First-principles data

At the HSE06+D3 level, monoclinic Rb2Te5 (space group C2/m, No. 12) shows a calculated Eg^dir of 0.89 eV, a bandgap calculated with spin–orbit coupling (SOC) of 0.62 eV, a mass density of 5.28 g/cc and an E_hull (compound itself excluded from the hull) of -9 meV/atom.

As measured, CaGe2O5 (phase not stated) has a density of 4.86 g/cm³. According to r2SCANh, post-titanite CaGe2O5 has a calculated Eg^dir of 4.79 eV, a bandgap calculated with spin–orbit coupling (SOC) of 4.79 eV, a mass density of 5.12 g/cc and an E_hull (compound itself excluded from the hull) of -10 meV/atom.

According to HSE06, tetragonal Cu2MgGeSe4 (space group I-4, No. 82) has a calculated Eg^dir of 1.26 eV and a bandgap calculated with spin–orbit coupling (SOC) of 1.19 eV.

According to HSE06, orthorhombic barium disilicate has a calculated Eg^dir of 6.77 eV and a bandgap calculated with spin–orbit coupling (SOC) of 6.60 eV.

According to HSE06, monoclinic Cu2ZnIn2S5 (space group Cm, No. 8) has a calculated Eg^dir of 1.20 eV.

At the HSE06 level, trigonal Ba2(CN2)F2 (space group P-3m1, No. 164) shows a calculated Eg^dir of 4.80 eV, a bandgap calculated with spin–orbit coupling (SOC) of 4.68 eV, a mass density of 4.14 g/cc and an E_hull (compound itself excluded from the hull) of 3 meV/atom.

At the HSE06 level, Mg3MoN4 (space group Pmn21) shows a calculated Eg^dir of 4.34 eV and a bandgap calculated with spin–orbit coupling (SOC) of 4.25 eV.

According to HSE06, triclinic MoHg8As7P8 (space group P1, No. 1) has a calculated Eg^dir of 0.43 eV.